Calculations on Al substituting for Pt (Al_Pt) in WPt2 in Immm (1 in 18) with DFT-PBEsol yield a lattice constant a of 2.749 Å, a lattice constant b of 3.960 Å, a lattice constant c of 8.249 Å, a mean distance from the doped site to its 12 nearest neighbours of 2.762 Å and a change in volume per atom of 0.010 %.